Simulation summary

[r2SCAN+rVV10] In_2/β-Si3N4(10-10) with surface NH2 and NH densities of 4.5 and 4.5 nm⁻², respectively, energetically preferred 3D or upright adsorption geometry (remark: may include a change of the surface itself): smallest In-In separation within the cluster = 2.83 Å, shortest interatomic distance to N in the surface = 2.57 Å, cluster net charge from Bader analysis = 0.03 e, Σm_Hirshfeld over the cluster atoms (spin only) = 1.6 Bohr magnetons, adhesion energy relative to the free cluster frozen in its supported geometry (positive = bound) = 0.93 eV